{"formula": "monolayer of GeSe isostructural with SnS", "case": "at -2% strain along the armchair axis with the other axis held, in a form that is relaxed from a start with the two planes slid opposite ways, and the metals close together between the chalcogens, on the polar form's lattice", "xc": "DFT-LDA", "remark": "not checked against measurements; the gap closes, so it's sensitive to the k-mesh", "energy difference ΔE relative to the polar phase [meV per 4-atom cell]": 179.92}
{"formula": "an SnS-type monolayer of SnS", "case": "at +2% strain along the armchair axis with the other axis held, in a form that is relaxed from a start with the two planes slid opposite ways, and the metals close together between the chalcogens, on the polar form's lattice", "xc": "r2SCAN+rVV10", "remark": "not checked against measurements", "energy difference ΔE relative to the polar phase [meV per 4-atom cell]": 343.63}